Simulation summary

formula & symmetry & functional & phonon contribution to the Helmholtz free energy (T = 50 K) [meV/atom] & phonon contribution to the Helmholtz free energy (T = 100 K) [meV/atom] & phonon contribution to the Helmholtz free energy (T = 200 K) [meV/atom] & phonon contribution to the Helmholtz free energy (T = 298 K) [meV/atom] & phonon contribution to the Helmholtz free energy (T = 600 K) [meV/atom] & phonon contribution to the Helmholtz free energy (T = 1000 K) [meV/atom] \\
\hline
PdH2S4O14 & P21/c & r²SCAN+rVV10 & 116 & 114 & 106 & 91 & 19 & -125 \\
tantalum vanadium oxide TaVO$_{4}$ & C2/m & r²SCAN+U & 71 & 70 & 63 & 48 & -33 & -195 \\
manganese chromium vanadium selenide MnCrVSe$_{4}$ & Cm & r2SCAN meta-GGA & 29 & 25 & 6 & -25 & -161 & -402 \\
double perovskite Sr$_{2}$FeSbO$_{6}$ & P2$_{1}$/c & r²SCAN+U & 59 & 57 & 46 & 27 & -68 & -250 \\